Within r2SCAN, BaRuVO6 in No. 149 is found to have a hole effective mass m_h* in the (001) plane of 3.3 m_0 and an effective hole mass along the crystallographic c axis of 42 m_0.